Computed values

CdMn2Br6, neutral point defect V_Mn in a sheet, 36-atom cell, from the pure elements; MACE-MPA-0 (machine-learned potential); formation energy: 1.58 eV
Ti5In (P-62m), neutral point defect In_Ti (next to 2 In and 10 Ti), 36-atom cell, In-rich; r²SCAN; formation energy: -0.52 eV
ScZrIrAg (F-43m), neutral point defect Sc_Ag, 32-atom cell, from the pure elements; HSE (remark: doubtful: it includes the strain energy of another functional's geometry); formation energy: 0.67 eV
HfPt3Se8 (P-3m1), neutral point defect V_Pt (site 2 of 2), 36-atom cell, from the pure elements; DFT-LDA (remark: doubtful: it includes the strain energy of another functional's geometry); formation energy: 2.75 eV
Sr2Pt4NiGa3 (P-4m2), neutral point defect V_Ga (5-fold site), 30-atom cell, from the pure elements; HSE (remark: doubtful: it includes the strain energy of another functional's geometry); formation energy: 1.60 eV
In5AlPSb5 (P1), neutral point defect P_Sb (site 2 of 5), 36-atom cell, from the pure elements; SevenNet-l3i5 (machine-learned potential); formation energy: -0.18 eV
Zn2Ga2Al3 (P-1), neutral Ga vacancy, 28-atom cell, from the pure elements; DFT-LDA (remark: doubtful: it includes the strain energy of another functional's geometry); formation energy: 0.37 eV
NiCu7 (P2/m), neutral point defect V_Cu (site 4 of 5), 32-atom cell, Ni-rich; HSE (remark: doubtful: it includes the strain energy of another functional's geometry); formation energy: 1.08 eV
Ag11CuSn3Sb (Pmm2), neutral point defect Sb_Sn (next to 11 Ag and 1 Cu), 32-atom cell, from the pure elements; GGA-PBEsol; formation energy: 0.26 eV
Pb5SnS2Te4 (Pm), neutral point defect Pb_Te (site 3 of 4), 24-atom cell, from the pure elements; SevenNet-0 (machine-learned potential); formation energy: 1.36 eV
Y3Se2 (R-3m), neutral point defect V_Y (6-fold site), 35-atom cell, Y-rich; DFT-LDA (remark: doubtful: it includes the strain energy of another functional's geometry); formation energy: 2.13 eV
HfTi5C3 (C2/m), neutral point defect V_C (site 4 of 4), 36-atom cell, from the pure elements; r²SCAN; formation energy: 2.80 eV
Ba3HfFe2O9 (P-3m1), neutral point defect V_Ba (site 2 of 2), 30-atom cell, from the pure elements; r²SCAN; formation energy: 8.77 eV
Zr3InC (Pm-3m), neutral point defect B_i, 40-atom cell, from the pure elements; OFR2 (remark: doubtful: it includes the strain energy of another functional's geometry); formation energy: 0.10 eV
ditin trioxide (C2/m), neutral point defect V_O (site 1 of 3), 30-atom cell, O-rich; optB88-vdW (remark: doubtful: it includes the strain energy of another functional's geometry); formation energy: 3.44 eV
Ti5Pt5Ge3Si2 (Imm2), neutral Pt vacancy (site 2 of 3), 30-atom cell, from the pure elements; vdW-DF2 (remark: doubtful: it includes the strain energy of another functional's geometry); formation energy: 1.87 eV
Hf2TiPd4As4 (P1), neutral Hf-on-As antisite (next to 2 Hf, 4 Pd and 2 Ti), 33-atom cell, from the pure elements; SCAN+rVV10 (remark: doubtful: it includes the strain energy of another functional's geometry); formation energy: 0.83 eV
LaAgZn2 (Fm-3m), neutral point defect V_Zn, 32-atom cell, from the pure elements; AM05 (remark: doubtful: it includes the strain energy of another functional's geometry); formation energy: 0.70 eV
Co4Ni3 (P63/m), neutral point defect V_Ni, 28-atom cell, Ni-rich; GGA-PBEsol; formation energy: 1.86 eV
La5Ge2Te (Fmmm), neutral point defect V_Ge, 32-atom cell, from the pure elements; BEEF-vdW (remark: doubtful: it includes the strain energy of another functional's geometry); formation energy: 2.28 eV
Ta3Bi2S6 (P63/mcm), neutral point defect He_i, 44-atom cell, from the pure elements; GAM (remark: doubtful: it includes the strain energy of another functional's geometry); formation energy: 0.34 eV
Pb4Sn4Se3Te5 (Cm), neutral point defect V_Pb (site 1 of 3), 32-atom cell, from the pure elements; r2SCAN+rVV10 (remark: doubtful: it includes the strain energy of another functional's geometry); formation energy: 1.67 eV
Pb7S6Se (R-3), neutral Se-on-S antisite, 28-atom cell, from the pure elements; GGA-PBEsol; formation energy: 0.10 eV
In2AsSb (P1), neutral point defect V_Sb (site 2 of 2), 32-atom cell, from the pure elements; HSE (remark: doubtful: it includes the strain energy of another functional's geometry); formation energy: 2.73 eV
Hf3TiO8 (P-43m), neutral Ti interstitial, 24-atom cell, from the pure elements; r²SCAN; formation energy: 2.16 eV
ZrSe2Br2 (C2/m), neutral point defect Se_i, 30-atom cell, from the pure elements; HSE06+D3(BJ) (remark: doubtful: it includes the strain energy of another functional's geometry); formation energy: 0.78 eV
Ac2SH4 (R-3m), neutral point defect V_H (11-fold site), 49-atom cell, from the pure elements; r²SCAN; formation energy: 1.22 eV
MoBiO4 (Pnc2), neutral point defect Bi_Mo, 24-atom cell, from the pure elements; r²SCAN; formation energy: 1.83 eV
Sn2Si6C7Ge (Cm), neutral point defect V_Si (site 3 of 6), 32-atom cell, from the pure elements; GGA-PBEsol (remark: doubtful: the cell, or its vacuum, may be too small for this result); formation energy: 4.26 eV
Sc6BiO12 (R-3), neutral point defect V_O (4-fold site), 38-atom cell, from the pure elements; GGA-PBEsol; formation energy: -0.43 eV
Mg4IrPdGe2 (P-6m2), neutral point defect V_Ge (next to 3 Ir), 32-atom cell, from the pure elements; GGA-PBEsol (remark: doubtful); formation energy: 2.60 eV
Ga4P2AsSb (P-4m2), neutral point defect As_P, 32-atom cell, from the pure elements; DFT-LDA (remark: doubtful: it includes the strain energy of another functional's geometry); formation energy: 0.04 eV